{"formula": "NiAl2O4", "sg": "Cm", "measured": "NiAl2O4 (Fd-3m): refractive index = 1.875 (at 589 nm)", "xc": "r2SCAN+U shifted to the HSE06 gap", "589 nm refractive index for polarization 15° off the c-axis": 1.80, "index of refraction for b-polarized light (589 nm)": 1.81, "principal refractive index at 589 nm (15° from a)": 1.81}
{"formula": "tetragonal Ca2Pd3AgSn4", "sg": "P-4m2, tetragonal", "xc": "r2SCAN", "computed E_gap [eV]": 0.00}
{"formula": "Cs3Ac2NpTe6", "sg": "C2/m", "xc": "r2SCAN+rVV10", "electric field gradient Vzz at Ac [×10²¹ V/m²]": 6.25, "EFG asymmetry parameter η at the Ac site": 0.12}
{"formula": "trigonal TlCdAsBr6", "sg": "P312, trigonal", "xc": "r2SCAN+rVV10", "electron effective mass in the ab plane [mₑ]": 1.2, "electron effective mass me* along the c direction [mₑ]": 0.68}
{"formula": "rhombohedral Sr2CuGa", "sg": "R3m, rhombohedral", "xc": "r2SCAN+rVV10", "elastic stiffness C11 [GPa]": 53.0, "elastic stiffness C12 [GPa]": 18.4, "elastic stiffness C13 [GPa]": 12.2, "elastic stiffness C33 [GPa]": 25.3, "elastic stiffness C44 [GPa]": 5.9, "elastic stiffness C14 [GPa]": 2.5}
{"formula": "orthorhombic CoNi", "sg": "Pnma, orthorhombic", "xc": "r2SCAN", "free-carrier plasma energy without interband screening [eV]": 6.79, "minimum principal-axis bare plasma energy ħω_p,min [eV]": 6.70, "localized surface plasmon resonance quality factor −ε1/ε2 at 633 nm": 0.51, "solar-weighted absorptance of an optically thick sample [%]": 29, "visible light transmittance of a 10 nm film [%]": 15, "hyperbolic bandwidth [eV]": 0.00}
{"formula": "Ac2TiN3H", "sg": "Immm", "xc": "r2SCAN + spin-orbit coupling", "spin-splitting energy ΔE (VB) [meV]": 0.00, "valence-band spin-splitting coefficient α [eV Å]": 0.00, "spin splitting of the conduction band [meV]": 0.00, "coefficient α of the linear-in-k spin splitting in the conduction band [eV Å]": 0.00}
{"formula": "monoclinic Pd3Ag2Au4", "sg": "C2/m, monoclinic", "xc": "r2SCAN", "absorption cross section per unit volume of a small sphere in water from 400 to 700 nm [μm²/μm³]": 21, "absorption cross section per unit volume of a small sphere in water from 700 to 1350 nm [μm²/μm³]": 5.9}
{"formula": "orthorhombic LaIrGa", "sg": "Pnma, orthorhombic", "xc": "r2SCAN", "elastic stiffness C11 [GPa]": 139, "elastic stiffness C12 [GPa]": 88.9, "elastic stiffness C13 [GPa]": 82.2, "elastic stiffness C22 [GPa]": 151, "elastic stiffness C23 [GPa]": 110, "elastic stiffness C33 [GPa]": 148}
{"formula": "cubic ThHg2Cd", "sg": "Fm-3m, cubic", "xc": "r2SCAN", "free-carrier plasma energy without interband screening [eV]": 4.85, "position of the lowest plasmon resonance [eV]": 9.12, "localized surface plasmon resonance quality factor −ε1/ε2 at 633 nm": 0.36, "solar-weighted absorptance of an optically thick sample [%]": 32, "visible light transmittance of a 10 nm film [%]": 29, "mean imaginary part of the interband dielectric function from 800 to 2500 nm": 43}
{"formula": "rhombohedral W6Mn7", "sg": "R-3m, rhombohedral", "xc": "r2SCAN", "elastic stiffness C11 [GPa]": 351, "elastic stiffness C12 [GPa]": 86.5, "elastic stiffness C13 [GPa]": 94.1, "elastic stiffness C33 [GPa]": 437, "elastic stiffness C44 [GPa]": 114, "elastic stiffness C14 [GPa]": 3.1}
{"formula": "rhombohedral Tl2MnSnF6", "sg": "R-3, rhombohedral", "xc": "r2SCAN+U", "minimum manganese–fluorine bond distance d_min [Å]": 2.12, "minimum tin–fluorine bond distance d_min [Å]": 2.38, "minimum thallium–fluorine bond distance d_min [Å]": 2.84}
{"formula": "triclinic K2CeCuF8", "sg": "P-1, triclinic", "xc": "r2SCAN", "conduction-band density-of-states effective mass [mₑ]": 16, "300 K effective density of conduction-band states NC [per cm³]": 1.7e+21, "energy offset of the next same-spin conduction band [eV]": 0.03, "E_CBM(opposite spin) − E_CBM [eV]": 0.03, "mh [mₑ]": 8.2, "hole DOS mass mdh [mₑ]": 9.6}
{"formula": "NbRh5Zn4", "sg": "P4/mmm", "xc": "r2SCAN", "R at λ = 450 nm [%]": 50, "R at λ = 550 nm [%]": 53, "R at λ = 633 nm [%]": 52, "R at λ = 650 nm [%]": 53}
{"formula": "triclinic C12H17Cl2N2O3Re", "sg": "P1, triclinic", "xc": "r2SCAN+rVV10 shifted to the HSE06 gap", "computed blueshift of the absorption onset from the bandgap [eV]": 0.06, "direct absorption edge (α = 10 μm⁻¹) [eV]": 5.12, "direct contribution to the absorption coefficient at 589 nm [per μm]": 0.00, "photovoltaic efficiency limit of a 0.5 μm film from direct optical transitions [%]": 3.6}
{"formula": "PdAu4Zn", "sg": "C2/m", "xc": "r2SCAN", "absorptive part of the interband relative permittivity at 0.5 eV": 44, "absorptive part of the interband relative permittivity at 0.75 eV": 19, "absorptive part of the interband relative permittivity at 1 eV": 9.3, "absorptive part of the interband relative permittivity at 1.25 eV": 10, "absorptive part of the interband relative permittivity at 1.5 eV": 9.6, "absorptive part of the interband relative permittivity at 2 eV": 10}